Calculated properties

When a 2D form of monoclinic ordered In<sub>0.5</sub>AlGa<sub>0.5</sub>Se<sub>3</sub> [Cm] (2 ML) is calculated with PBE+D3 (remark: doubtful), the electron affinity (EA) is 5.35 eV.

When a P-on-Se substitution (site 4 of 4) in trigonal ordered In<sub>0.25</sub>Ga<sub>0.75</sub>Se [P3m1] (1 out of 16) is calculated with r²SCAN+D3(BJ), the substitution energy is 1.44 eV.

We ran PBE on the (10-10) facet of hexagonal lithium chloride (LiCl) [P6<sub>3</sub>mc] (film 13.6 angstroms in thickness) and found that its average distance from each atom to its closest neighbor is 2.340 Å, its slab thickness d between the centres of the outermost atoms is 11.48 Å and its minimum interatomic distance is 2.258 Å.

When trigonal barium strontium tin oxide Ba<sub>2</sub>SrSn<sub>3</sub>O<sub>9</sub> [P-3m1] is calculated with PBE (remark: doubtful), the directional harmonic mean hole mass ⟨1/m<sub>h</sub>*⟩⁻¹ is 1.007 m_e.

We ran PBEsol on the bcc elemental iron (001) surface [Im-3m] (film 5.7 angstroms in thickness) and found that its E<sub>vac</sub> − E<sub>F</sub> is 3.54 eV. Experiment gives it a work function of 4.4 eV ((001) face, approximate value).

We ran PBE on a (10-10) slab of zinc monosulfide (ZnS) (~13 Å thick) and found that its VBM depth below vacuum is 6.01 eV.

When monoclinic As<sub>2</sub>Se<sub>2</sub>S [C2/m] is calculated with PBE+D3(BJ), the average volume per atom is 22.1 Å³/atom.

We ran r²SCAN+D3(BJ) on an As-on-Se substitution (site 2 of 2) in 3R-molybdenum(IV) selenide (1 out of 24) and found that its a is 3.317 Å, its lattice parameter c is 19.09 Å, its mean distance between the dopant and its 3 nearest neighbours is 2.534 Å and its relative change in volume per atom is -1.115 %.

We ran rev-vdW-DF2 on a 2D form of monoclinic ordered Hf<sub>0.5</sub>Zr<sub>0.5</sub>S<sub>1.5</sub>Se<sub>0.5</sub> [Pm] (1-layer slab) (remark: doubtful: it includes the strain energy of another functional's geometry) and found that its formation energy from the elements is -1.60 eV atom⁻¹.

When the (101) facet of tetragonal hafnium(IV) oxide (HfO<sub>2</sub>) [P4<sub>2</sub>/nmc] (film 11.9 angstroms in thickness) is calculated with WC (remark: doubtful: it includes the strain energy of another functional's geometry), the E<sub>surf</sub> is 1.29 J/m2.

We ran PBEsol on the monoclinic ordered In<sub>0.8</sub>Al<sub>0.2</sub>P<sub>0.4</sub>As<sub>0.6</sub> (100) surface [C2] (film 18.7 angstroms in thickness) and found that its calculated lowest direct bandgap is 0.917 eV.

We ran LDA on the trigonal titanium molybdenum nitride TiMoN<sub>2</sub> (10-10) surface [P-3m1] (film 9.8 angstroms in thickness) and found that its E<sub>vac</sub> − E<sub>F</sub> is 4.63 eV.

When rhombohedral Zn2AsBr [R3m, #160] is calculated with LDA, the a is 4.045 Å, the lattice parameter c is 19.82 Å, the mass density is 5.066 g cm⁻³, the average distance from each atom to its closest neighbor is 2.394 Å and the minimum interatomic distance is 2.309 Å.

When the (10-10) facet of trigonal niobium hemicarbide (Nb<sub>2</sub>C) [P-3m1] (film 10.8 angstroms in thickness) is calculated with PET-OMat-S (machine-learned potential), the E<sub>surf</sub> is 2.76 J/m2.

When a Ge-on-vanadium substitution in rutile vanadium(IV) oxide (1 out of 8) is calculated with PBEsol, the a is 4.523 Å, the lattice parameter c is 2.828 Å, the mean distance between the dopant and its 6 nearest neighbours is 1.901 Å and the relative change in volume per atom is 0.167 %.

When a Ti-on-Y substitution in orthorhombic yttrium monoaluminate (YAlO<sub>3</sub>) [Imma] (1 out of 8) is calculated with AM05 (remark: doubtful: it includes the strain energy of another functional's geometry), the substitution energy is 3.55 eV.